{"formula": "isolated neutral Si–W diatomic system", "case": "lowest electronic state found, relative to the separated-atom limit", "xc": "scalar-relativistic CCSD(T)", "remark": "not checked against measurements; lacks spin-orbit coupling, which matters here; less sure, as one determinant describes the pair poorly", "interaction energy (1.2 Å apart) [eV]": 47.86}
{"formula": "an isolated pair of neutral Mn and Cd atoms", "case": "lowest electronic state found, relative to the separate atoms", "xc": "scalar-relativistic PBE0", "remark": "not checked against measurements", "interaction energy (0.3 Å apart) [eV]": 7746.6, "interaction energy (0.35 Å apart) [eV]": 5210.9, "interaction energy (0.4 Å apart) [eV]": 3632.7, "interaction energy (0.45 Å apart) [eV]": 2616.2, "interaction energy (0.5 Å apart) [eV]": 1933.4, "interaction energy (0.6 Å apart) [eV]": 1041.3}
{"formula": "an isolated pair of neutral Li and Se atoms", "case": "lowest electronic state found, relative to the separate atoms", "xc": "scalar-relativistic MP2", "remark": "not checked against measurements", "interaction energy (0.35 Å apart) [eV]": 602.7, "interaction energy (0.4 Å apart) [eV]": 443.0, "interaction energy (0.45 Å apart) [eV]": 331.4, "interaction energy (0.5 Å apart) [eV]": 249.1, "interaction energy (0.6 Å apart) [eV]": 142.5, "interaction energy (0.7 Å apart) [eV]": 84.48}
{"formula": "isolated neutral Ne–Ta diatomic system", "case": "lowest electronic state found, relative to the separated-atom limit", "xc": "scalar-relativistic ωB97M-V", "remark": "not checked against measurements; lacks spin-orbit coupling, which matters here", "interaction energy (0.8 Å apart) [eV]": 194.0, "interaction energy (0.9 Å apart) [eV]": 120.1, "interaction energy (1 Å apart) [eV]": 76.78, "interaction energy (1.1 Å apart) [eV]": 49.76, "interaction energy (1.2 Å apart) [eV]": 32.42, "interaction energy (1.3 Å apart) [eV]": 21.18}
{"formula": "single gas-phase pair of neutral Nb atoms", "case": "lowest electronic state found, relative to the separated-atom limit", "xc": "scalar-relativistic PBE0", "remark": "not checked against measurements", "interaction energy (0.3 Å apart) [eV]": 10162.0, "interaction energy (0.35 Å apart) [eV]": 6863.3, "interaction energy (0.4 Å apart) [eV]": 4890.4, "interaction energy (0.45 Å apart) [eV]": 3444.8, "interaction energy (0.5 Å apart) [eV]": 2465.5, "interaction energy (0.6 Å apart) [eV]": 1371.6}
{"formula": "isolated neutral Fe–Ir diatomic system", "case": "lowest electronic state found, relative to the separated-atom limit", "xc": "scalar-relativistic r²SCAN", "remark": "not checked against measurements; lacks spin-orbit coupling, which matters here", "interaction energy (1.6 Å apart) [eV]": 2.645, "interaction energy (1.8 Å apart) [eV]": -2.004, "interaction energy (2 Å apart) [eV]": -3.298}
{"formula": "isolated neutral Ti–Ru diatomic system", "case": "lowest electronic state found, relative to the separated-atom limit", "xc": "scalar-relativistic MP2", "remark": "not checked against measurements", "interaction energy (0.3 Å apart) [eV]": 6643.5, "interaction energy (0.35 Å apart) [eV]": 4441.8, "interaction energy (0.4 Å apart) [eV]": 3092.8, "interaction energy (0.45 Å apart) [eV]": 2223.7, "interaction energy (0.5 Å apart) [eV]": 1635.6, "interaction energy (0.6 Å apart) [eV]": 932.0}
{"formula": "an isolated pair of neutral Al and Ag atoms", "case": "lowest electronic state found, relative to the separate atoms", "xc": "scalar-relativistic LDA", "remark": "not checked against measurements", "interaction energy (1.1 Å apart) [eV]": 61.03, "interaction energy (1.2 Å apart) [eV]": 37.99, "interaction energy (1.3 Å apart) [eV]": 23.58, "interaction energy (1.4 Å apart) [eV]": 14.37, "interaction energy (1.5 Å apart) [eV]": 8.403, "interaction energy (1.6 Å apart) [eV]": 4.467}
{"formula": "isolated neutral Se–Mo diatomic system", "case": "lowest electronic state found, relative to the separated-atom limit", "xc": "scalar-relativistic CCSD(T)", "remark": "not checked against measurements", "interaction energy (1.8 Å apart) [eV]": 0.985, "interaction energy (2 Å apart) [eV]": -2.079, "interaction energy (2.2 Å apart) [eV]": -2.996}
{"formula": "isolated neutral Tc–Bi diatomic system", "case": "lowest electronic state found, relative to the separated-atom limit", "xc": "scalar-relativistic Hartree-Fock", "remark": "not checked against measurements; lacks spin-orbit coupling, which matters here", "interaction energy (2 Å apart) [eV]": 6.545, "interaction energy (2.2 Å apart) [eV]": 2.743, "interaction energy (2.4 Å apart) [eV]": 1.036}
{"formula": "isolated neutral Al–Pb diatomic system", "case": "lowest electronic state found, relative to the separated-atom limit", "xc": "scalar-relativistic LDA", "remark": "not checked against measurements; lacks spin-orbit coupling, which matters here", "interaction energy (1.6 Å apart) [eV]": 9.846, "interaction energy (1.8 Å apart) [eV]": 3.112, "interaction energy (2 Å apart) [eV]": -0.081, "interaction energy (2.2 Å apart) [eV]": -1.550, "interaction energy (2.4 Å apart) [eV]": -2.387}
{"formula": "an isolated pair of neutral B and Rh atoms", "case": "lowest electronic state found, relative to the separate atoms", "xc": "scalar-relativistic LDA", "remark": "not checked against measurements", "interaction energy (0.4 Å apart) [eV]": 880.4, "interaction energy (0.45 Å apart) [eV]": 633.9, "interaction energy (0.5 Å apart) [eV]": 468.0, "interaction energy (0.6 Å apart) [eV]": 266.9, "interaction energy (0.7 Å apart) [eV]": 154.4, "interaction energy (0.8 Å apart) [eV]": 86.98}
{"formula": "isolated neutral O–Au diatomic system", "case": "lowest electronic state found, relative to the separated-atom limit", "xc": "scalar-relativistic LDA", "remark": "not checked against measurements", "interaction energy (1.8 Å apart) [eV]": -3.732}
{"formula": "isolated neutral Ca–Re diatomic system", "case": "lowest electronic state found, relative to the separated-atom limit", "xc": "scalar-relativistic r²SCAN", "remark": "not checked against measurements; lacks spin-orbit coupling, which matters here", "interaction energy (1.6 Å apart) [eV]": 7.723, "interaction energy (1.8 Å apart) [eV]": 2.455, "interaction energy (2 Å apart) [eV]": 0.316, "interaction energy (2.2 Å apart) [eV]": -0.533, "interaction energy (2.4 Å apart) [eV]": -0.789}
{"formula": "isolated neutral Ga–I diatomic system", "case": "lowest electronic state found, relative to the separated-atom limit", "xc": "scalar-relativistic ωB97M-V", "remark": "not checked against measurements", "interaction energy (0.7 Å apart) [eV]": 786.5, "interaction energy (0.8 Å apart) [eV]": 478.6, "interaction energy (0.9 Å apart) [eV]": 291.9, "interaction energy (1 Å apart) [eV]": 181.1, "interaction energy (1.1 Å apart) [eV]": 115.3, "interaction energy (1.2 Å apart) [eV]": 75.00}
{"formula": "an isolated pair of neutral Be and Rb atoms", "case": "lowest electronic state found, relative to the separate atoms", "xc": "scalar-relativistic Hartree-Fock", "remark": "not checked against measurements", "interaction energy (0.8 Å apart) [eV]": 96.94, "interaction energy (0.9 Å apart) [eV]": 66.77, "interaction energy (1 Å apart) [eV]": 46.07, "interaction energy (1.1 Å apart) [eV]": 31.85, "interaction energy (1.2 Å apart) [eV]": 22.23, "interaction energy (1.3 Å apart) [eV]": 15.77}